First-principles data

Compound	Space group	System	Functional	Remark	Result	experimental value
Pt5AgSi	P4/mmm	-	DFT-r2SCAN	not checked against measurements	PDOS_Si-p(E<sub>F</sub>)/ΣPDOS(E<sub>F</sub>) 6 %	-
gaseous SiCl2(PMe3)	-	-	PBE0-D3(BJ)	-	dipole moment 6.74 D; highest occupied molecular orbital eigenvalue, ε<sub>HOMO</sub> -5.93 eV; theoretical ΔE<sub>HOMO</sub>-LUMO 5.34 eV; E<sub>ZPVE</sub> 309.2 kJ/mol; molar entropy under standard conditions of pressure, 298 K 441 J/(mol K); harmonic frequency of the mode with the highest IR intensity 977 cm-1	-
CH<sub>2</sub>C(ads) → CH<sub>2</sub>(ads) + C(ads) on mixed-terminated (Co/Si) CoSi(100)	-	-	harmonic transition-state theory on optB88-vdW//rev-vdW-DF2	the same calculation in rev-vdW-DF2 missed its lab check on barriers; the surface itself rearranges	log10 of the reverse rate constant in s⁻¹ at 300 °C, per site at unit coverages 4.6	-
dipolar dissociation (DD) channel e⁻ + CoCl(OH) → [OH]⁻ + [CoCl]⁺ + e⁻ (gas phase)	-	-	ωB97M-V//ωB97X-D3(BJ)	not checked against measurements	thermochemical threshold at 0 K 11.08 eV	-
amorphous TiO2 with 4.1 OH per nm²	-	reaction MoCl5 → MoCl4* + Cl* at a full inhibitor layer of acetic acid (bound by AcOH + OH* → C2H3O2* + H2O; 4.1 per nm²), less one molecule per cell,, 1.46 nm² cell, gas at 10 Pa	transition-state theory on optB88-vdW//r2SCAN+rVV10	not checked against measurements; one patch of a glass that a learned potential made; the product can fall back, so it assumes a further step that takes 1 s; with estimated vibrations	log10 of the net rate per site in s⁻¹ at 250 °C, ignoring competing reactions -6.9; log10 of the net rate per site in s⁻¹ at 400 °C, ignoring competing reactions -8.5; log10 of the net rate per site in s⁻¹ at 550 °C, ignoring competing reactions -9.5	-
wurtzite GaN with Sr on 8.33% of the cation sites and Zr on 8.33% of the cation sites	-	stress-free, one quasi-random Ga40Sr4Zr4N48 cell, lowest unconstrained path found for polarization reversal in 48 formula units	DFT-r2SCAN	not checked against measurements	polarization reversal barrier 88.3 meV per formula unit	-
NiSi(010) in the MnP structure with 4.4 × 10^14 O atoms/cm², deposited at random and then annealed	-	averaged over 2 configurations, surface cell area 114 Å²	DFT-r2SCAN	not checked against measurements	share of surface-reflected electrons that conserve k∥ 0.38; electron interband reflection coefficient 0.59	-
the gas-phase ligand exchange Ru(dmpd)2 + Al(CH3)3 → Ru(dmpd)(CH3) + Al(dmpd)(CH3)2	-	dmpd: 2,4-dimethylpentadienyl	transition-state theory with Eckart tunneling on ωB97M-V//ωB97X-D3(BJ)	not checked against measurements; in ωB97M-V at 300 °C it's limited by the products' separation, so only an upper bound	log₁₀ of the rate coefficient in cm³ molecule⁻¹ s⁻¹ at 100 °C in the high-pressure limit -37.0; log₁₀ of the rate coefficient in cm³ molecule⁻¹ s⁻¹ at 200 °C in the high-pressure limit -30.6; log₁₀ of the rate coefficient in cm³ molecule⁻¹ s⁻¹ at 300 °C in the high-pressure limit -26.4; log₁₀ of the rate coefficient in cm³ molecule⁻¹ s⁻¹ at 400 °C in the high-pressure limit -23.4	-
a free-standing (101) film of 8 cation layers cut from polar orthorhombic (Pca21) Hf0.5Zr0.5O2	-	polar axis c, Hf and Zr in alternate planes, with 4 H2O taken up on each face per 37 Å² cell	PBEsol on r2SCAN+rVV10 geometries	not checked against measurements; includes the effect of the field from its faces' net charge; it may have no barrier to the lower form; only metastable	surface excess energy per unit area relative to the parent crystal and gaseous H<sub>2</sub>O at 0 K, averaged over both sides -0.430 J/m^2; formation energy relative to monoclinic P21/c bulk and gas-phase H<sub>2</sub>O at 0 K -68.4 meV per cation	-
Ti<sub>5</sub>P<sub>3</sub>	Pnma	-	rev-vdW-DF2	-	V/N 14.6 Å³/atom	-
BCl3 adsorbed on bare TiN(111), ending in Ti	-	coverage 1.08 per nm², intact	r2SCAN+rVV10	the slab's magnetism is unchecked; the slab's magnetism is probably much exaggerated; at best metastable, as a reacted form is lower in r2SCAN+rVV10	deformation energy of the surface 0.06 eV; energy cost of distorting the adsorbate from its free geometry to its adsorbed geometry 1.95 eV; interaction energy of adsorbate and substrate frozen in their adsorbed geometries -5.08 eV; non-local van der Waals contribution to the adsorption energy -0.43 eV; change in zero-point vibrational energy on adsorption -0.01 eV; highest normal-mode wavenumber of the adsorbate in the harmonic approximation 580 cm-1	-
Nb(110) slab with a single F-for-Nb substitution at 4.6 Å depth	-	relaxed F position: off-site	rev-vdW-DF2	-	h_F above the clean-surface top atomic plane -4.61 Å; deviation of the fluorine atom from the regular lattice position 1.24 Å; F–Nb NN distance 2.25 Å; F Bader charge -0.83 e; largest atomic displacement in the host lattice 0.21 Å	-
vacant Ge site near the interface between a pseudomorphic Si<sub>0.75</sub>Ge<sub>0.25</sub> layer and its Si(001) substrate	-	Si<sub>0.75</sub>Ge<sub>0.25</sub> side of interface 1, d = 7.6 Å, NN = 2 Ge + 2 Si	HISS	one site in one model; one charge is only metastable; the same calculation in HSE06 missed its lab check	defect transition level (+2/+1) above E<sub>V</sub> of Si<sub>0.75</sub>Ge<sub>0.25</sub> -0.08 eV	-
InGaZnO<sub>4</sub> (amorphous, low density, 5.53 g/cm³)	-	O atom (bonded to 2 Ga and 2 Zn; 3.84 Å from the defect) at an O vacancy (charge +2; the missing O was bonded to 1 In, 2 Ga and 1 Zn; nearest metals Ga at 2.1 Å, Ga at 2.2 Å, In at 2.5 Å, Zn at 2.8 Å and Ga at 3.7 Å)	LAK on r2SCAN geometries	such values missed their lab check; a learned potential made the glass	C_Q(¹⁷O) -3.16 MHz	-
Ta	Im-3m	unsupported (110) film with a thickness of 0.7 nm, made, number of atomic layers: 3, T: 300 K, transport axis: [1-1-1]	RPBE on rescaled r2SCAN geometries	not checked against measurements	Sharvin conductance per unit width 12.9 G₀/nm; ballistic electrical conductance divided by cross-section area 1.41 ×10¹⁵ S/m²; ratio of ballistic conductance per cross-sectional area to that of the bulk 0.836; σ/σ<sub>bulk</sub> (same constant τ) 0.730	-
β-Ga<sub>2</sub>O<sub>3</sub>	C2/m	O–Ge complex (O<sub>i</sub>–Ge<sub>Ga</sub>), most favourable atomic arrangement for each defect charge	DD-r2SCAN	not checked against measurements	algebraically smallest eigenvalue of P<sub>ij</sub>, the elastic dipole tensor, in the -1 charge state with E<sub>F</sub> at the valence-band edge (positive if the crystal expands) 7.5 eV; intermediate principal double-force moment of the defect (elastic dipole, positive = expansive), charge -1, Fermi level at the top of the valence band 15.5 eV; largest elastic dipole eigenvalue at charge -1, Fermi energy at the valence-band maximum (positive if the lattice expands) 16.5 eV	-
polar orthorhombic (Pca21) ZrO2 with Y on 6.25% of the cation sites, Gd on 6.25% of the cation sites and compensating vacancies on 3.12% of the O sites	-	stress-free, one quasi-random Zr28Y2Gd2O62 cell	DFT-r2SCAN	not checked against measurements; a more distorted form of the stress-free polar phase is lower	average high-frequency dielectric constant ε<sub>∞</sub> 4.84	-
C1 (CaF2-type) CoSi<sub>2</sub> with Cu substituted on Si sites at the Σ11 (113)[1-10] symmetric tilt grain boundary	-	1 solute atom per 0.94 nm²	DFT-PBEsol	not checked against measurements; the fracture surfaces are metastable	Rice-Wang ΔW<sub>sep</sub> per solute, most favorable free-surface site on either side of the fracture (< 0 embrittling) -0.31 eV	-
Si nitride Si-N scission by H<sub>3</sub>PO<sub>4</sub> (Si(NH<sub>2</sub>)<sub>2</sub>F-NHSiH<sub>3</sub> cluster, aqueous phase)	-	1 further explicit water, etchant at 1 mol/L, associative path	PBE0-D3(BJ)/SMD//B3LYP-D4	this method missed its lab check; in ωB97M-V/SMD it lies below a neighboring minimum, so is no barrier from that side	ΔG(TS4) vs. separated reactants (H transfer, 25 °C) -77.3 kJ/mol; free energy ΔG at 25 °C of transition state 5 (transfer of hydrogen) relative to the free reactants -83.5 kJ/mol	-
amorphous HfO2 with 6.7 OH per nm²	-	reaction O-H* + Hf(MeCp)2Me2 → O-Hf(MeCp)Me2* + MeCpH (Hf(MeCp)2Me2 = dimethylbis(methylcyclopentadienyl)hafnium) at a full inhibitor layer of aniline (bound by aniline + OH* → C6H6N* + H2O; 4.2 per nm²), less one molecule per cell,, 1.19 nm² cell	HSE06-D3(BJ)//r2SCAN+rVV10	not checked against measurements; a surface atom is drawn up, over an unknown barrier; one patch of a glass that a learned potential made	ΔE<sub>rxn</sub> (separated reactants → adsorbed products) 1.71 eV; overall reaction energy, separated reactants to separated products 0.84 eV	-
gas-phase reaction Ge(acnac)2 → Ge(acnac) + acnac	-	acnac: 4-methylamino-3-penten-2-onato	a collision-limit estimate on r2SCAN-D4//PBE0-D3(BJ)	not checked against measurements	upper bound on log10(k∞/s⁻¹) at 200 °C -10.1; upper bound on log10(k∞/s⁻¹) at 300 °C -4.7; upper bound on log10(k∞/s⁻¹) at 400 °C -0.8	-
gas-phase dissociative ionization e⁻ + HfCpH3 → HfH3 + Cp⁺ + 2 e⁻	-	-	PBE0-D3(BJ)//ωB97X-D3(BJ)	not checked against measurements	thermochemical threshold at 0 K 13.12 eV	-
clean (110) surface of NiAl	-	surface Ni atom (bonded to H, 6 Al and 4 Ni, and to Si of the adsorbate; level with the adsorbate-free surface's top heavy atom) beside reacted SiH3Cl (split into SiH3 (on Ni) and Cl (on Al and Ni)), surface concentration Γ = 1.08 nm⁻²	r2SCAN on r2SCAN+rVV10 geometries	other products may be lower	Ni Bader charge (ground state) -1.24 e; Bader charge on core-ionised Ni, counting the hole's positive charge -0.49 e	-
interstitial H near the interface of Hf0.5Zr0.5O2/SiO2 on Si(001)	-	4.8 Å into the amorphous Hf0.5Zr0.5O2 from interface 2, the first interface of SiO2 with Hf0.5Zr0.5O2, bonded to 1 O at charge +1, bonded to 1 Hf + 2 Zr at charge -1, Fermi level at the VBM of Si, against H2 molecules	HISS	one site in one model; not checked against measurements	defect formation energy in charge state +1 0.08 eV; defect formation energy in charge state -1 0.87 eV	-
w-AlN with mutually compensating cation and nitrogen vacancies (4.17% and 4.17% of the respective sublattices)	-	σ = 0, Al<sub>46</sub>N<sub>46</sub> supercell	DFT (LDA)	-	c-axis longitudinal acoustic velocity with piezoelectric stiffening 10.09 km s⁻¹	-
the Σ9 (114)[1-10] symmetric tilt grain boundary in bcc W	-	-	r2SCAN + Landauer transport	this method missed its lab check; may not be converged	specific resistance 1.32 fΩ m²; mean probability of electron backscattering at the interface 53.5 %; specific Landauer conductance (per unit area) 0.4045 ×10¹⁵ S/m²	-
amorphous Al2O3 with 7.2 OH per nm²	-	reaction Si(nPr)Cl3 → SiC3H7Cl2* + Cl* (Si(nPr)Cl3 = trichloro(propyl)silane), 1.11 nm² cell	ωB97M-V//r2SCAN+rVV10	not checked against measurements; one patch of a glass that a learned potential made; other bonds change too; the slab has a lower form	reaction energy before product desorption, relative to the separated reactants, with the surface annealed -1.61 eV	-
NbN	P-6m2	-	PBEsol on rescaled r2SCAN geometries	-	formation energy per atom -1.35 eV per atom	NbN (phase not stated): formation enthalpy -56.2 kcal/mol (298 K)
clean (110) surface of RuAl	-	surface Ru atom (bonded to 6 Al and 4 Ru, and to Cl of the adsorbate; 0.1 Å above the adsorbate-free surface's top heavy atom; one of 2 alike) beside intact adsorbed SiCl4, surface concentration Γ = 1.00 nm⁻²	RPBE ΔSCF on r2SCAN+rVV10 geometries	its lab check passed, but had no case like this; at best metastable, as a reacted form is lower	Ru 3d5/2 relative binding energy (substrate line set to zero) -0.02 eV	-
ZnS	F-43m	cleavage on the (110) plane, cut between atomic planes 1.91 Å apart, with Zn and S outermost on both sides	DFT-r2SCAN	-	normal traction T<sub>n</sub> at rigid opening δ = 1.05 Å 9.80 GPa; normal traction T<sub>n</sub> at rigid opening δ = 1.4 Å 6.31 GPa; normal traction T<sub>n</sub> at rigid opening δ = 1.9 Å 3.21 GPa; normal traction T<sub>n</sub> at rigid opening δ = 2.6 Å 1.09 GPa; normal traction T<sub>n</sub> at rigid opening δ = 3.6 Å 0.18 GPa	-
SiOCH model surface of methylated a-SiO<sub>2</sub> (2.8 Si-CH<sub>3</sub>/nm², 1.4 OH/nm²)	-	inhibitor layer of 1,2,4-triazole (bound by triazole + OH* → C2H2N3* + H2O), A = 1.45 nm² per cell	optB88-vdW//r2SCAN+rVV10	r2SCAN+rVV10 missed its lab check on layers' densities and losses; another form might fill its gaps; one patch of a glass that a learned potential made; the slab may have a lower form; this layer may not form	θ<sub>sat</sub>, until sites run out or further molecules gain over 0.6 eV less than the first 0.7 molecules per nm²	-
gas-phase dissociative ionization e⁻ + MoO2(NMe2) → MoO2⁺ + NMe2 + 2 e⁻	-	-	r2SCAN-D4//ωB97X-D3(BJ)	not checked against measurements	thermochemical threshold at 0 K 12.42 eV	-